Simulation summary

Compound, Space group, Theory, ΔEf [eV per atom]
Sc2Se2Te, Immm, PET-OMat-S (machine-learned potential), -1.52